Re2S2SeTe (P3m1) / GGA-PBE (remark: doubtful: it includes the strain energy of another functional's geometry) / heat of formation: -0.07 eV/atom
PrCoCd4 (Pmma) / GGA-PBE / heat of formation: -0.11 eV/atom
ordered NiGe0.25Si0.75 (Pm) / DFT-LDA / heat of formation: -0.55 eV/atom
Zn2In2S5 (P-3m1) / PBE+D3(BJ) / heat of formation: -0.61 eV/atom